Computed values

Fe on In's site in zinc-blende InP (space group F-43m) (charge -1, spin 2, about D2d symmetry, nucleus: In with 4 P at 2.56 Å, 8.34 Å from the atom with the most spin, mean of 4 alike) was studied in DD-PBE0 on HSE06 geometries, where its spin density integrated over the atom's Voronoi cell equals 0.002 electrons. A complex of a phosphorus substitutional on germanium and the oxygen interstitial (P(Ge)–O(i)) in zinc-blende SiGe (an ordered alloy, charge 0, spin 1/2, about Cs symmetry, nucleus: Si with 1 P at 2.31 Å and 3 Ge at 2.39 to 2.41 Å, 2.31 Å from the atom with the most spin) was studied in r2SCAN on HSE06 geometries (remark: this charge is never the stable one; probably depends on the cell's size; sensitive to the k-mesh), where its spin density integrated over the atom's Voronoi cell equals 0.052 electrons. Within PBEsol on HSE06 geometries, the tungsten interstitial (W(i)) in zinc-blende gallium arsenide (space group F-43m) (charge +2, spin 1, about C3v symmetry, nucleus: Ga with 4 As at 2.38 to 2.53 Å and 1 W at 2.69 Å, 2.69 Å from the atom with the most spin, mean of 3 alike) is found to have a spin density integrated over the atom's Voronoi cell of 0.035 electrons. Within DD-PBE0 on HSE06 geometries, an osmium substitutional on hafnium (OsHf) in monoclinic hafnium oxide (charge +1, spin 3/2, about C1 symmetry, nucleus: Hf with 7 O at 2.04 to 2.21 Å, 3.19 Å from the atom with the most spin) is found to have a spin density integrated over the atom's Voronoi cell of 0.003 electrons. A complex of a beryllium substitutional on silicon and a nitrogen substitutional on carbon (BeSi–NC) in 4H-silicon carbide (4H polytype, charge 0, spin 1/2, on the hexagonal site of C and the hexagonal site of Si, about Cs symmetry, nucleus: Si with 4 C at 1.86 to 1.89 Å, 1.86 Å from the atom with the most spin) was studied in HSE06, where its spin density integrated over the atom's Voronoi cell equals 0.001 electrons, its l = 0 projected spin population in the atom's PAW sphere equals -0.003 electrons, its spin-up minus spin-down p occupation in the atom's PAW sphere equals -0.007 electrons and its d-projected spin magnetization within the atom's PAW sphere equals 0.008 electrons. Within r2SCAN on HSE06 geometries, a chromium substitutional on gallium (CrGa) in zinc-blende gallium phosphide (space group F-43m) (charge -2, spin 5/2, about Td symmetry, nucleus: P with 3 Ga at 2.31 Å and 1 Cr at 2.40 Å, 2.4 Å from the atom with the most spin, mean of 4 alike) is found to have a spin density integrated over the atom's Voronoi cell of 0.044 electrons. Within r2SCAN on HSE06 geometries, a complex of a nitrogen substitutional on oxygen and an oxygen vacancy defect (NO–VO) in HZO (HfZrO4) (space group Pc) (polar orthorhombic phase, Hf and Zr in alternate (001) planes, charge 0, spin 1/2, on the O site with 1 Hf and 2 Zr at a mean 2.11 Å and the O site with 2 Hf and 2 Zr at a mean 2.19 Å, about C1 symmetry, nucleus: Hf with 6 O at 2.06 to 2.27 Å and 1 N at 2.15 Å, 6.39 Å from the atom with the most spin) is found to have a spin density integrated over the atom's Voronoi cell of 0.011 electrons. A complex of a nitrogen substitutional on oxygen and a phosphorus substitutional on silicon (NO–PSi) in tetragonal hafnium silicate (HfSiO4) (space group I4_1/amd) (charge +1, spin 1/2, about Cs symmetry, nucleus: P with 3 O at 1.54 Å and 1 N at 1.63 Å, part of the defect, 1.63 Å from the atom with the most spin) was studied in HSE06, where its spin density integrated over the atom's Voronoi cell equals 0.014 electrons, its l = 0 projected spin population in the atom's PAW sphere equals -0.004 electrons, its spin-up minus spin-down p occupation in the atom's PAW sphere equals -0.009 electrons and its d-projected spin magnetization within the atom's PAW sphere equals 0.016 electrons. Within PBEsol on HSE06 geometries, a complex of a hafnium substitutional on lanthanum and a lanthanum vacancy defect (HfLa–VLa) in hexagonal lanthanum oxide (charge +1, spin 1/2, about C1 symmetry, nucleus: Hf with 6 O at 2.09 to 2.17 Å, part of the defect, 3.99 Å from the atom with the most spin) (remark: a lower, rearranged state exists) is found to have a spin density integrated over the atom's Voronoi cell of 0.000 electrons. Within PBEsol on HSE06 geometries, a sulfur substitutional on oxygen (SO) in cassiterite (tin dioxide) (charge +1, spin 1/2, about C2v symmetry, nucleus: Sn with 6 O at 2.03 to 2.07 Å, 4.84 Å from the atom with the most spin) (remark: this charge is never the stable one) is found to have a spin density integrated over the atom's Voronoi cell of 0.000 electrons. Within DD-PBE0 on HSE06 geometries, a complex of gallium on a lattice site and sulfur on a lattice site (GaGe–SGe) in diamond-cubic germanium (at the measured lattice, charge 0, spin 1/2, about C3v symmetry, nucleus: Ge with 4 Ge at 2.45 to 2.46 Å, 9.78 Å from the atom with the most spin, mean of 3 alike) (remark: the cell is far too small for this state; sensitive to the k-mesh) is found to have a spin density integrated over the atom's Voronoi cell of 0.004 electrons. Within r2SCAN on HSE06 geometries, S on C's site next to Si on C's site in C (space group Fd-3m) (charge -1, spin 1/2, about Cs symmetry, nucleus: C with 3 C at 1.50 Å and 1 S at 1.97 Å, with the most spin) is found to have a spin density integrated over the atom's Voronoi cell of 0.337 electrons. Within DD-PBE0 on HSE06 geometries, a nickel substitutional on titanium (NiTi) in anatase titanium dioxide (space group I4_1/amd) (charge +1, spin 1/2, about Cs symmetry, nucleus: Ti with 6 O at 1.81 to 2.17 Å, 2.17 Å from the atom with the most spin) (remark: a lower, rearranged state exists) is found to have a spin density integrated over the atom's Voronoi cell of -0.015 electrons. Within HSE06, a complex of a lanthanum substitutional on zirconium and a tantalum substitutional on zirconium (LaZr–TaZr) in monoclinic zirconia (charge +1, spin 1/2, about C1 symmetry, nucleus: Zr with 7 O at 2.01 to 2.38 Å, 2.22 Å from the atom with the most spin) (remark: a lower, rearranged state exists) is found to have a spin density integrated over the atom's Voronoi cell of 0.000 electrons, a l = 0 projected spin population in the atom's PAW sphere of -0.001 electrons, a spin-up minus spin-down p occupation in the atom's PAW sphere of 0.001 electrons and a d-projected spin magnetization within the atom's PAW sphere of -0.002 electrons. Within HSE06, Bi on Si's site next to Te on Si's site in diamond cubic Si (space group Fd-3m) (charge 0, spin 1/2, about C3v symmetry, nucleus: Si with 4 Si at 2.35 to 2.36 Å, 3.87 Å from the atom with the most spin, mean of 3 alike) (remark: probably depends on the cell's size) is found to have a spin density integrated over the atom's Voronoi cell of 0.011 electrons, a l = 0 projected spin population in the atom's PAW sphere of 0.001 electrons, a spin-up minus spin-down p occupation in the atom's PAW sphere of 0.001 electrons and a d-projected spin magnetization within the atom's PAW sphere of 0.001 electrons. Hf on Al's site next to a vacancy of N in wurtzite AlN (space group P63mc) (charge 0, spin 1, about Cs symmetry, nucleus: Hf with 4 N at 2.07 to 2.90 Å, part of the defect and with the most spin) was studied in DD-PBE0 on HSE06 geometries, where its spin density integrated over the atom's Voronoi cell equals 0.679 electrons. Within r2SCAN on HSE06 geometries, a complex of an aluminum substitutional on silicon and an aluminum substitutional on silicon (AlSi–AlSi) in tetragonal zirconium silicate (ZrSiO4) (space group I4_1/amd) (charge -1, spin 1/2, about Cs symmetry, nucleus: O with 1 Si at 1.63 Å and 2 Zr at 2.13 to 2.32 Å, 2.79 Å from the atom with the most spin, mean of 2 alike) (remark: this charge is never the stable one) is found to have a spin density integrated over the atom's Voronoi cell of 0.036 electrons. A vanadium substitutional on aluminum in alpha-alumina (space group R-3c) (charge -1, spin 3/2, about C3 symmetry, nucleus: V with 6 O at 2.03 to 2.08 Å, part of the defect and with the most spin) was studied in DD-PBE0 on HSE06 geometries, where its spin density integrated over the atom's Voronoi cell equals 2.663 electrons. Mn on Si's site in Si2N2O (space group Cmc21) (charge -1, spin 2, about C1 symmetry, nucleus: Si with 1 O at 1.62 Å and 3 N at 1.68 to 1.74 Å, 3.01 Å from the atom with the most spin) was studied in DD-PBE0 on HSE06 geometries, where its spin density integrated over the atom's Voronoi cell equals 0.011 electrons. A complex of an aluminum substitutional on yttrium and a zirconium substitutional on yttrium (AlY–ZrY) in cubic yttrium oxide (charge 0, spin 1/2, on the Y site with 6 O at a mean 2.28 Å and the Y site with 6 O at a mean 2.28 Å, about C1 symmetry, nucleus: Y with 6 O at 2.26 to 2.34 Å, 3.85 Å from the atom with the most spin) was studied in HSE06, where its spin density integrated over the atom's Voronoi cell equals 0.086 electrons, its l = 0 projected spin population in the atom's PAW sphere equals 0.005 electrons, its spin-up minus spin-down p occupation in the atom's PAW sphere equals 0.009 electrons, its d-projected spin magnetization within the atom's PAW sphere equals 0.044 electrons and its atomic f spin population ρf (PAW sphere) equals 0.002 electrons. Within PBEsol on HSE06 geometries, Li on Ga's site next to Mn on Ga's site in wurtzite GaN (space group P63mc) (charge +1, spin 1/2, about Cs symmetry, nucleus: Mn with 4 N at 1.72 to 1.83 Å, part of the defect and with the most spin) (remark: the ground state is unsure; may not be the lowest state of this charge; may be spin-contaminated) is found to have a spin density integrated over the atom's Voronoi cell of 1.741 electrons. Within HSE06, a molybdenum substitutional on titanium (MoTi) in tetragonal strontium titanate (space group I4/mcm) (charge 0, spin 1, about C4h symmetry, nucleus: Mo with 6 O at 1.96 to 2.02 Å, part of the defect and with the most spin) (remark: some of the distortion may be the host's own) is found to have a spin density integrated over the atom's Voronoi cell of 1.319 electrons, a l = 0 projected spin population in the atom's PAW sphere of 0.005 electrons, a spin-up minus spin-down p occupation in the atom's PAW sphere of -0.001 electrons, a d-projected spin magnetization within the atom's PAW sphere of 1.236 electrons and an atomic f spin population ρf (PAW sphere) of 0.002 electrons.